Computed values

Ag1 F6 Y1 Zn1 (P-31c, No. 163) | DFT (r2SCAN) | elastic constant (C11) 104 GPa | elastic constant (C12) 70.8 GPa | elastic constant (C13) 37.5 GPa | elastic constant (C33) 37.4 GPa | elastic constant (C44) 11.8 GPa | elastic constant (C15) 4.0 GPa
Mg1 Nb1 Rh2 (Fm-3m, No. 225) | DFT (r2SCAN) (remark: elastically unstable) | elastic constant (C11) 163 GPa | elastic constant (C12) 205 GPa | elastic constant (C44) 79.5 GPa
Ag2 Sb1 Te5 (P-1, No. 2) | r²SCAN+rVV10 | elastic constant (C44) 14.7 GPa | elastic constant (C55) 4.4 GPa | elastic constant (C66) 4.5 GPa | elastic constant (C14) 0.0 GPa | elastic constant (C15) 0.1 GPa | elastic constant (C16) -0.1 GPa
Ta2CSe2 (R-3m) | r²SCAN+rVV10 | elastic constant (C11) 272 GPa | elastic constant (C12) 55.1 GPa | elastic constant (C13) 21.1 GPa | elastic constant (C33) 58.9 GPa | elastic constant (C44) 11.4 GPa | elastic constant (C14) -4.3 GPa
CaYAgSe3 (P21/m) | r²SCAN+rVV10 | elastic constant (C46) 3.3 GPa
Co4 S8 Sn1 (F-43m, No. 216) | DFT (r2SCAN) | elastic constant (C11) 117 GPa | elastic constant (C12) 64.3 GPa | elastic constant (C44) 53.5 GPa
yttrium orthophosphate (P21/c, No. 14) | DFT (r2SCAN) | elastic constant (C46) -11.8 GPa
In1 Pd1 Ti1 (Cmcm, No. 63) | DFT (r2SCAN) | elastic constant (C11) 175 GPa | elastic constant (C12) 117 GPa | elastic constant (C13) 74.0 GPa | elastic constant (C22) 163 GPa | elastic constant (C23) 117 GPa | elastic constant (C33) 179 GPa